Computed values

Within r²SCAN, tetragonal Al₂NbTa₂(100) (P4/mbm) (13.9-Å-thick slab) is found to have a N(E) within ~0.2 eV of E_F of 0.579 states/eV per atom. Within r²SCAN, an I substitutional on Te (site 1 of 5) in trigonal Cd₈Se₃Te₅ (P3m1) (20% I doping) is found to have a lattice constant a of 4.523 Å, a lattice parameter c of 30.55 Å, an average distance from the impurity site to the 4 nearest atoms of 3.105 Å and a relative change in volume per atom of 3.053 %. monoclinic ZnHgS₂(010) (Cm) (3.9-Å-thick slab) was studied in r²SCAN, where its EA equals 3.9 eV. Within HSE, tetragonal Fe₄ScAs₂(100) (P4₂/mnm) (3.5-Å-thick slab) (remark: doubtful: it includes the strain energy of another functional's geometry) is found to have a surface energy per unit area of 1.3 J m⁻². Within LDA, Sr2As5P (Cm) is found to have a N(E) within ~0.4 eV of E_F of 0.145 states/eV per atom and a mixing energy relative to SrP₃ and SrAs₃ in the C2/m structure of 8.702 meV atom⁻¹. orthorhombic Ru₂Si(010) (Pnma) (4.0-Å-thick slab) was studied in GGA-PBEsol, where its surface energy per unit area equals 2.6 J m⁻². Within r²SCAN, a Si substitutional on Ge (site 7 of 9) in orthorhombic Sn₅Ge₉ (Imm2) (1 out of 18) is found to have a lattice constant a of 4.229 Å, a length of lattice vector b of 4.238 Å, a lattice parameter c of 42.14 Å, an average distance from the impurity site to the 4 nearest atoms of 2.596 Å and a relative change in volume per atom of -0.417 %. Within r²SCAN, an In substitutional on Sn (site 2 of 3) in triclinic SnGe (P-1) (1 out of 12) is found to have a N(E) within ~0.4 eV of E_F of 0.178 states/eV per atom. Sr substituting for K in CsKSb3 (Fmmm) (1 in 6) was studied in r²SCAN, where its lattice constant a equals 9.027 Å, its length of lattice vector b equals 10.78 Å, its lattice parameter c equals 17.83 Å, its average distance from the impurity site to the 10 nearest atoms equals 3.668 Å and its relative change in volume per atom equals -3.048 %. A neutral B interstitial in MgGa12 (Im-3) (52-atom cell, Mg-rich) was studied in MACE-MPA-0 (machine-learned potential) (remark: doubtful: the cell's symmetry or starting geometry may have kept it from a lower structure), where its formation energy equals 1.6 eV. A P substitutional on S (site 1 of 2) in rhombohedral AlGaS₃ (R32) (1 out of 24) was studied in LDA (remark: doubtful: it includes the strain energy of another functional's geometry), where its substitutional energy equals 2.5 eV. Within LDA, triclinic Bi₂HgSn₂(001) (P-1) (11.5-Å-thick slab) is found to have a work function of 4.1 eV.